| Formula | Space group | Case | Functional | Remark | Result |
|---|---|---|---|---|---|
| hydrogenated amorphous silicon-carbon alloy (a-SiC:H) with 42 at.% H (model composition Si<sub>40</sub>C<sub>44</sub>H<sub>60</sub>) | - | reaction Si-C + CH3OH → Si-OCH3 + H-C of one molecule with one Si-C bond, at one 1.88 Å bond picked as typical, with the attacked Si bonded to 3 C and 1 Si, and the leaving C to 2 H and 2 Si at angles of 101°, 113° and 116° to the bond | PBE0-D3(BJ) on r2SCAN+rVV10 geometries | not checked against measurements; the glass is a bond-switching model | energy of the unreacted molecule adjacent to the bond vs. the isolated molecule and guest-free glass -0.06 eV |
| Mn diffusion along the [1-100] symmetric tilt boundary with a (11-24) boundary plane in hcp Ru | - | - | DFT (PBEsol) | the same calculation in r2SCAN missed its lab check | diffusion barrier of the Mn_RuV_Ru pair along [1-100] 1.79 eV; diffusion barrier of the Mn_RuV_Ru pair along [22-4-3] 1.66 eV; E<sub>m</sub> of the Mn interstitial/interstitialcy along [1-100] 2.76 eV; E<sub>m</sub> of the Mn interstitial/interstitialcy along [22-4-3] 2.05 eV |
| Ta<sub>2</sub>AlC | P6<sub>3</sub>/mmc | indium diffusion by exchange with a vacancy, substitutional on the Al site, paired with V_Al | r2SCAN meta-GGA | this method missed its lab check; diffusion in real samples may be far faster | equilibrium-vacancy diffusion activation energy with μ_Al set to bulk Al 3.48 eV |
| the reaction Mo(NH2)I4* → Mo(NH2)I3* + I* on Mo/N-terminated β-Mo2N(001) | - | - | optB88-vdW//rev-vdW-DF2 | the same calculation in rev-vdW-DF2 missed its lab check; close to its periodic image, so may depend on the cell's size; no saddle, as the path falls straight to the products | energy barrier of the proposed pathway from the adsorbed reactant 0.07 eV |
| reaction Rh(acac)(CO)2* → Rh(CO)2* + acac* on Rh(211) precovered with 1.7 acac per nm² | - | 1.78 nm² cell, acac: acetylacetonate | optB88-vdW//rev-vdW-DF2 | the same calculation in rev-vdW-DF2 missed its lab check on clean surfaces' barriers | forward activation barrier from the adsorbed reactant 0.67 eV |
| parallel-stacked bilayer MoSi<sub>2</sub>N<sub>4</sub> (AbBcBbA BcCaCcB) | - | layers pressed together at 8 GPa, registry given from bottom to top, anions as capital letters | HSE06 on r2SCAN+rVV10 geometries | not checked against measurements | vacuum-aligned VBM at Γ (upper-side vacuum) -5.334 eV; layer 1 contribution to the VBM (layers counted from the bottom) 97 %; layer 2 contribution to the VBM (layers counted from the bottom) 3 %; vacuum-aligned CBM at K (top-side vacuum reference) -3.419 eV; projected weight of the lowest-energy conduction band state on layer 1 from the bottom 0.00 %; projected weight of the lowest-energy conduction band state on layer 2 from the bottom 100 % |
| (0001) face of beta-Si<sub>3</sub>N<sub>4</sub> carrying 6.0 NH<sub>2</sub> sites and 6.0 NH sites per nm² | - | those unreacted N-H bonds that were held in place (19 per cell) around the step N-H* + SiMe3(NMe2) → N-SiMe2(NMe2)* + CH4, simulation cell of 1.5 nm² | finite-field PBEsol | not checked against measurements; the product may have lower forms; each bond is taken as a local mode | ΣI_IR of their stretches (after the step, E ∥ surface normal) 193 km/mol |
| bilayer of GaSe-type GaInS2 (S-Ga-In-S from the bottom) on PtSe2 with its upper layer shifted 1/6 of the cell's long diagonal from AbC CbbC stacking | - | A/B/C positions listed from the lowest plane, anions capitalized, commensurate cell from straining to a common lattice, AbC AccA is at 1/3 | r2SCAN+rVV10 | not checked against measurements | energy relative to AbC AccA stacking 52.15 meV per unit cell; interlayer separation measured between the facing planes of atoms 3.542 Å; electrostatic potential of the top vacuum region relative to the bottom one -331.4 mV |